Computed values

Crystal	Space group	Case	Functional	Remark	Result
Co	P63/mmc	under uniaxial tension along [2-1-10], all other stress components relaxed	GGA-PBEsol	-	volume change at 1% tensile strain 0.4 %; volume change at 2.5% tensile strain 1.0 %; volume change at 5% tensile strain 1.9 %; volume change at 6.2% tensile strain 2.3 %; volume change at 7.5% tensile strain 2.5 %; volume change at 8.1% tensile strain 2.7 %
Al3Sc intermetallic	Pm-3m	Cu3Au-type (L1_2), tensile loading in the [210] direction, zero transverse and shear stresses	r2SCAN meta-GGA	-	volume change at 15% tensile strain 8.3 %; volume change at 17.5% tensile strain 9.4 %; volume change at 18.8% tensile strain 9.9 %; volume change at 20% tensile strain 9.7 %
NiGe	Pnma	MnP-type structure, axes b < a < c, in shear on (101) along [010], other stresses relaxed	r2SCAN meta-GGA	the structure may change to another form before the highest stress	relative volume change at 21% shear strain 2.6 %; relative volume change at 21.4% shear strain 2.6 %; relative volume change at 22.8% shear strain 2.0 %; relative volume change at 24.5% shear strain 1.9 %
FeAl intermetallic	Pm-3m	fully relaxed (112)[-1-11] shear deformation	r2SCAN meta-GGA	a lower, probably false magnetic state was set aside; run without spin, though a magnetic state lies lower at the highest stress	relative volume change at 1.4% shear strain 0.0 %; relative volume change at 3.5% shear strain 0.0 %; relative volume change at 7% shear strain 0.2 %